According to DFT (PBEsol), monoclinic MnAu6Li (space group C2/m, monoclinic) (at the lattice parameters of MnAu6Zn) has a density of states within about 0.2 eV of the Fermi level of 0.353 states/eV per atom, a spin polarisation near the Fermi level of -22.81 % and a largest spin moment on one atom of 4.040 μB.

When unstrained Y2O3 (Ia-3) is measured, the band gap is 5.6 eV (approximate). According to B3PW91, A-type Y2O3 (space group P-3m1) (-3% uniaxial strain along [11-20], other dimensions held) has a calculated smallest direct gap of 6.536 eV.

At the DFT (PBEsol) level, Ta5AgIn4 (space group P4/mmm) shows a density of states within about 0.2 eV of the Fermi level of 0.575 states/eV per atom.

At the DFT (r2SCAN) level, cubic Mg7CdSi4 (space group P-43m, cubic) shows a lattice constant a of 6.330 Å, a density of 2.585 g/cm³, a mean distance to the nearest neighbour of 2.733 Å, a shortest distance from Si to its first shell of neighbours of 2.716 Å and a longest distance from Si to its first shell of neighbours of 2.767 Å.